r²SCAN run on Sr-Au-In compound SrAuIn4 (No. 63) finished: Re ε_r at 633 nm wavelength = -16, ε″(633 nm) = 22
r²SCAN run on Ca(SeH)I (No. 186) finished: r2SCAN gap without SOC = 3.89 eV
r2SCAN shifted to the HSE06 gap run on barium calcium chromium oxide (BaCaCr2O8) (No. 164) finished: refractive index perpendicular to the c axis at 589 nm = 1.97, refractive index for 589 nm light polarised parallel to the c-axis = 1.96
r2SCAN+U run on La2NiCoO6 (R-3) finished: bulk modulus B_0 = 176 GPa